Calculated properties

| Crystal | Case | Functional | Remark | Result |
|---|---|---|---|---|
| oxygen vacancy with an added hydrogen atom near the interface of Al$_2$O$_3$ deposited on GaN(0001) | 1.1 Å into the amorphous Al2O3 from interface 1, the Ga face, (0001), of GaN against Al2O3 | TASK | one site in one model; the passivant doesn't stay bonded at the defect; includes a wider rearrangement of the stack; the same calculation in HSE06 missed its lab check | Fermi level position above the GaN VBM where the stable charge state changes between +3 and +1 0.50 eV |
| gallium vacancy near the interface of Al$_2$SiO$_5$ with the (0001) surface of GaN | 4.1 Å into the GaN from interface 2, the N face, (000-1), of GaN against Al2SiO5, at a site bonded to 4 N | r²SCAN | one site in one model; the defect moves or rebonds away from this site; not converged with the cell's size; the same calculation in HSE06 missed its lab check | Fermi level position above the GaN VBM where the stable charge state changes between +3 and +2 0.43 eV; Fermi level position above the GaN VBM where the stable charge state changes between +2 and 0 0.35 eV |
| Zn on Ga's site near the interface of Si3N4 on the polar faces of GaN | 3.5 Å into the GaN from interface 1, the Ga face, (0001), of GaN against Si3N4 | TASK | one site in one model; the same calculation in HSE06 missed its lab check | Fermi level position above the GaN VBM where the stable charge state changes between 0 and -1 0.02 eV |
| Ga dangling bond (backed by three N) with added SH near the interface of HfO2 on GaN(0001) | 0.7 Å into the GaN from interface 1, the Ga face, (0001), of GaN against HfO2 | HSE06 | one site in one model; a metastable level; a lower structure may be missing; the passivant also bonds to other atoms; its depth differs with its charge; this method missed its lab check | Fermi level position above the GaN VBM where the stable charge state changes between +2 and +1 1.62 eV; Fermi level position above the GaN VBM where the stable charge state changes between +1 and 0 0.37 eV |
| C replacing N near the interface between pseudomorphic Al$_{0.25}$Ga$_{0.75}$N and the GaN(0001) substrate | 4.2 Å into the GaN from interface 1, the Ga face, (0001), of GaN against Al0.25Ga0.75N | HSE06 | one site in one model; this method missed its lab check | Fermi level position above the GaN VBM where the stable charge state changes between +1 and 0 0.15 eV; Fermi level position above the GaN VBM where the stable charge state changes between 0 and -1 0.78 eV |
| V_Ga near the SiO$_2$/GaN interface on the polar faces of GaN | 0.6 Å into the GaN from interface 1, the Ga face, (0001), of GaN against SiO2, at a site bonded to 3 N + 1 O | r²SCAN | one site in one model; includes a wider rearrangement of the stack; not converged with the cell's size; the same calculation in HSE06 missed its lab check | Fermi level position above the GaN VBM where the stable charge state changes between +3 and +1 0.45 eV |
| V_Ga close to the coherent Al$_{0.5}$Ga$_{0.5}$N/GaN(0001) heterointerface, Al$_{0.5}$Ga$_{0.5}$N strained to GaN | 1.0 Å into the Al0.5Ga0.5N from interface 2, the N face, (000-1), of GaN against Al0.5Ga0.5N, at a site bonded to 4 N | HISS | one site in one model; the same calculation in HSE06 missed its lab check | Fermi level position above the GaN VBM where the stable charge state changes between 0 and -1 1.53 eV; Fermi level position above the GaN VBM where the stable charge state changes between -1 and -2 2.14 eV; Fermi level position above the GaN VBM where the stable charge state changes between -2 and -3 2.53 eV |